Calculated properties

[DFT (LDA)] CdZnSn2O6 (space group R3): hole mass (harmonic mean over directions) = 2.674 m_e
[DFT-PBE] W2MoSi6 (space group C2/m), -1.5% biaxial strain in the (001) plane: lattice constant a = 8.378 Å, lattice constant b = 3.177 Å, lattice constant c = 9.721 Å, density = 8.745 g/cm³, mean distance to the nearest neighbour = 2.583 Å, shortest distance from Mo to its first shell of neighbours = 2.595 Å
[optB88-vdW] Pb4S3Se (space group R-3m, rhombohedral), -1% biaxial strain in the (0001) plane: theoretical smallest direct gap = 0.600 eV
[DFT-PBE] Sn2Ag3Pd3 (space group P4mm, tetragonal), at 10 GPa: lattice constant a = 3.314 Å, lattice constant c = 12.15 Å, density = 10.95 g/cm³, mean distance to the nearest neighbour = 2.760 Å, mean distance from the Pd site to its first shell of neighbours = 2.922 Å
[DFT-PBE] W5Nb2 (space group C2/m, monoclinic), -0.5% biaxial strain in the (010) plane: volume = 16.6 Å³ per atom
[DFT-PBEsol] L1₀-ordered AgAu: volume = 16.9 Å³ per atom
[DFT (LDA)] L11 PtPd: density of states within about 0.2 eV of the Fermi level = 1.907 states/eV per atom, mean Fermi velocity = 3.385 10⁵ m/s
[DFT-PBEsol] Al4SbAs3 (space group P-43m), +2.25% biaxial strain in the (001) plane, other dimensions held: mean distance to the nearest neighbour = 2.537 Å, shortest distance from As to its first shell of neighbours = 2.522 Å, longest distance from As to its first shell of neighbours = 2.523 Å
[PW91] Ru3AgSi2 (space group P6/mmm, hexagonal): spin polarisation near the Fermi level = -20.54 %, largest spin moment on one atom = 0.612 μB
[DFT-PBEsol] NiCo8Ti2Ta (space group Pmm2, orthorhombic): density of states within about 0.4 eV of the Fermi level = 1.006 states/eV per atom, spin polarisation near the Fermi level = -55.95 %, largest spin moment on one atom = 1.084 μB
[DFT-PBE] Ge2SiN4 (space group Cc, monoclinic), +2.4% shear strain between [100] and [010] (remark: doubtful): hole mass (harmonic mean over directions) = 1.438 m_e
[PBE0] Na2S (space group Pnma): theoretical smallest direct gap = 3.836 eV
[DFT (r2SCAN)] ZnCd3Te4 (space group P-43m, cubic): volume = 33.2 Å³ per atom
[DFT-PBEsol] FeNaKF4 (space group I4mm, tetragonal): lattice constant a = 4.132 Å, lattice constant c = 12.10 Å, density = 3.119 g/cm³, mean distance to the nearest neighbour = 2.118 Å, shortest distance from Na to its first shell of neighbours = 2.370 Å, longest distance from Na to its first shell of neighbours = 2.933 Å
[SCAN] TiNbO4 (space group P21/c, monoclinic) (remark: doubtful: it includes the strain energy of another functional's geometry): energy relative to the P4/mmm structure = -184.4 meV/atom
[DFT (r2SCAN)] half-Heusler SnAuMg, at 6 GPa: lowest optical phonon at the zone centre (negative if imaginary) = 151.5 cm⁻¹